{"compound": "non-crystalline Ga2O3", "system": "Ga atom (bonded to 4 O; 3.69 Å from the defect) (the lower in coupling of 2 such) at an O vacancy holding two H (charge +2; as one H on metal and a hydroxyl; the missing O was bonded to 4 Ga; nearest metals Ga at 1.8 Å, Ga at 2.1 Å, Ga at 2.2 Å, Ga at 2.4 Å and Ga at 3.3 Å)", "method": "r2SCAN", "remark": "such values missed their lab check; a learned potential made the glass", "⁷¹Ga C_Q [MHz]": -19.0, "quadrupolar asymmetry parameter η_Q": 0.67}
{"compound": "non-crystalline InGaZnO4", "system": "Ga atom (bonded to 4 O; 3.55 Å from the defect) at an O vacancy holding two H (charge +2; as one H on metal and a hydroxyl; the missing O was bonded to 2 Ga and 1 Zn; nearest metals Ga at 2.0 Å, Zn at 2.1 Å, Ga at 2.5 Å, Ga at 3.1 Å and In at 3.4 Å)", "method": "LAK on r²SCAN geometries", "remark": "such values missed their lab check; a learned potential made the glass", "⁷¹Ga C_Q [MHz]": 19.7}
{"compound": "non-crystalline In–Ga–Zn oxide with [In]:[Ga]:[Zn] = 1:3:2", "system": "Ga atom (bonded to 4 O; 3.27 Å from the defect) at interstitial H (charge -1; as H on metal; nearest metals Ga at 1.5 Å, Zn at 2.6 Å, Ga at 3.0 Å, Ga at 3.0 Å and Ga at 3.1 Å)", "method": "r2SCAN", "remark": "such values missed their lab check; a learned potential made the glass; usually not the lowest form at this charge", "⁷¹Ga C_Q [MHz]": -14.7, "quadrupolar asymmetry parameter η_Q": 0.79}
{"compound": "amorphous Ga-Zn mixed oxide with a molar Ga-to-Zn ratio of 2:1", "system": "Ga atom (bonded to 4 O; 4.00 Å from the defect) at an O vacancy (charge 0; the missing O was bonded to 3 Ga; nearest metals Ga at 1.4 Å, Ga at 1.6 Å, Ga at 2.3 Å, Ga at 3.4 Å and Zn at 3.4 Å)", "method": "HSE06 on r²SCAN geometries", "remark": "such values missed their lab check; a learned potential made the glass", "⁷¹Ga C_Q [MHz]": -9.7}
{"compound": "amorphous Ga-Zn mixed oxide with a molar Ga-to-Zn ratio of 5:1", "system": "Ga atom (bonded to 5 O; 3.59 Å from the defect) at an O vacancy (charge 0; the missing O was bonded to 2 Ga and 1 Zn; nearest metals Ga at 1.6 Å, Ga at 1.8 Å, Zn at 2.5 Å, Ga at 3.0 Å and Ga at 3.3 Å)", "method": "LAK on r²SCAN geometries", "remark": "such values missed their lab check; a learned potential made the glass", "⁷¹Ga C_Q [MHz]": -18.0}
{"compound": "amorphous In-Ga-Zn oxide (In:Ga:Zn = 1:2:1)", "system": "Ga atom (bonded to 4 O at 1.79 to 1.90 Å) (the higher in coupling of 2 such), defect-free, quenched sample 1", "method": "r2SCAN", "remark": "such values missed their lab check; a learned potential made the glass; the sign means little, as η is near 1", "⁷¹Ga C_Q [MHz]": 30.8, "quadrupolar asymmetry parameter η_Q": 0.90}
{"compound": "amorphous Ga-Zn oxide (Ga:Zn = 1:1)", "system": "Ga atom (with a share of the trapped electrons; neighbours O at 1.83, 1.90 and 1.95 Å; nearest metal Ga at 2.38 Å; 2.29 Å from the defect) at an O vacancy holding one H (charge -1; as H on metal; the missing O was bonded to 3 Ga; nearest metals Ga at 1.8 Å, Ga at 1.9 Å, Ga at 2.3 Å, Zn at 3.1 Å and Zn at 3.2 Å)", "method": "r2SCAN", "remark": "such values missed their lab check; a learned potential made the glass; metals trap two of the electrons, and in HSE06 such forms are almost never as stable as charge +1", "⁷¹Ga C_Q [MHz]": 28.9, "quadrupolar asymmetry parameter η_Q": 0.42}
{"compound": "amorphous In-Ga mixed oxide with a molar In-to-Ga ratio of 1:5", "system": "Ga atom (bonded to 4 O; 3.77 Å from the defect) at interstitial H (charge -1; as a hydroxyl; nearest metals Ga at 2.4 Å, Ga at 2.7 Å, In at 2.7 Å, Ga at 2.9 Å and Ga at 3.6 Å)", "method": "HSE06 on r²SCAN geometries", "remark": "such values missed their lab check; a learned potential made the glass; metals trap two of the electrons, and in HSE06 such forms are almost never as stable as charge +1; includes a lasting rearrangement of the glass", "⁷¹Ga C_Q [MHz]": 26.4}